Simulation summary

Within rVV10, VSe2 (space group P63/mmc) (on the lattice of VS2) is found to have a lowest zone-centre optic mode frequency (negative when imaginary) of 38.55 cm-1.

SrGe4Se5 (space group Immm) was studied in DFT-PBEsol, where its direction-averaged hole mass mh (harmonic mean) equals 0.102 m_e.

Mg2HfZr7Zn2 (space group I4mm) (+1% uniaxial strain along [001]) was studied in DFT-r2SCAN, where its lowest zone-centre optic mode frequency (negative when imaginary) equals 75.79 cm-1.

KAg3SnSe4 (space group P-43m) was studied in PBEsol+SOC, where its lowest zone-centre optic mode frequency (negative when imaginary) equals 20.48 cm-1.